Computed values

## Mn3NiSn8 [P422]
BEEF-vdW results
remark: not the ground state; doubtful: it includes the strain energy of another functional's geometry
energy relative to the composition-weighted average of NiSn2 and MnSn2 in their I4/mcm forms: 19.90 meV/atom